Calculated properties

| crystal | symmetry | system | method | remark | result | experiment |
|---|---|---|---|---|---|---|
| Mo | - | (111) film, about 13 Å thick, with Nb for the outermost Mo | DFT-PBE | - | DOS within ~0.2 eV of EF 0.956 states/eV per atom | - |
| SnGe | P-3m1 | - | rev-vdW-DF2 | - | DOS within ~0.2 eV of EF 0.233 states/eV per atom; average Fermi velocity 4.493 10⁵ m/s | - |
| hexagonal Ni2SbTe2 | P6_3/mmc | two-dimensional structure, 2-layer stack | rev-vdW-DF2 | - | DOS within ~0.2 eV of EF 0.524 states/eV per atom | - |
| α-iron | - | - | DFT (r2SCAN) | - | DOS within ~0.2 eV of EF 0.736 states/eV per atom; average Fermi velocity 4.522 10⁵ m/s; spin polarization near EF -66.50 %; largest atomic spin magnetic moment 2.812 μB | ordered moment = 2.2 μB (for Fe, polarized neutron diffraction) |
| rhombohedral AuPd(11-20) surface | R-3m | film thickness 4.3 Å | DFT-PBE | - | DOS within ~0.2 eV of EF 1.119 states/eV per atom | - |
| hexagonal W2TaC3(11-20) surface | P-6m2 | film thickness 4.4 Å | DFT (r2SCAN) | - | DOS within ~0.2 eV of EF 0.648 states/eV per atom | - |
| orthorhombic FeCo | Cmmm | - | DFT-PBE | - | DOS within ~0.2 eV of EF 0.854 states/eV per atom; average Fermi velocity 3.737 10⁵ m/s; spin polarization near EF -59.88 %; largest atomic spin magnetic moment 2.570 μB | FeCo (Pm-3m): ordered moment = 2.8 μB (for Fe, ordered alloy, approximate, neutron diffraction and magnetization) |
| monoclinic Co5Fe2(100) surface | C2/m | film thickness 8.1 Å | DFT-PBEsol | - | DOS within ~0.2 eV of EF 0.886 states/eV per atom; spin polarization near EF -64.36 %; largest atomic spin magnetic moment 2.788 μB | - |
| tetragonal Al2CuNi(110) surface | P4/mmm | film thickness 10.2 Å | DFT-PBEsol | - | DOS within ~0.2 eV of EF 0.339 states/eV per atom | - |
| B2 PdAl(110) surface | - | film thickness 10.8 Å | DFT-PBE | - | DOS within ~0.2 eV of EF 0.341 states/eV per atom | - |
| orthorhombic ordered W0.5Mo0.5Si2 | Cmmm | - | DFT-PBEsol | doubtful | DOS within ~0.2 eV of EF 0.088 states/eV per atom | - |
| monoclinic CuAl2 | C2/m | - | DFT (LDA) | - | DOS within ~0.2 eV of EF 0.288 states/eV per atom | - |
| PdNiZn2 | Pmmm | (110) surface, 8.6 Å film | DFT (r2SCAN) | - | DOS within ~0.2 eV of EF 0.373 states/eV per atom | - |
| rhombohedral GeSiCSn | R3m | - | DFT-PBE | - | DOS within ~0.2 eV of EF 0.045 states/eV per atom | - |
| beta-nickel monoaluminide(110) surface | - | film thickness 16.4 Å | DFT-PBE | - | DOS within ~0.2 eV of EF 0.495 states/eV per atom | - |
| tetragonal ordered In0.2Ga0.8(100) surface | P4/nbm | film thickness 5.7 Å | DFT-PBE | - | DOS within ~0.2 eV of EF 0.419 states/eV per atom | - |